DFT results

According to DFT-PBE, a (100) surface slab of TaWO4 (about 10 Å thick ({110} on the underlying tetragonal axes), with S for the outermost O) has a work function of 4.60 eV. According to PBE+D3(BJ), a neutral selenium monovacancy (V_Se) (site 2 of 7) in ordered NbSe1.75Te0.25 in P3m1 (36-atom cell, from the pure elements) has a formation energy of 2.68 eV. According to optB88-vdW, the (11-20) facet of Si2CGe in P3m1 (5.2 Å film) has a density of states within about 0.2 eV of the Fermi level of 0.489 states/eV per atom. According to PET-OMAD-S (machine-learned potential), WMoGe2Si2 in Amm2 has a shear modulus (Hill average) of 147.7 GPa and a Young's modulus (Hill average) of 353.4 GPa.